First-principles data

| crystal | space group | theory | remark | enthalpy of mixing ΔH_mix from the Fm-3m end members Sr2ZnWO6 and Ba2ZnWO6 [meV atom⁻¹] |
|---|---|---|---|---|
| WZnSrBaO6 | F-43m, #216 | HSE | doubtful: it includes the strain energy of another functional's geometry | 6.112 |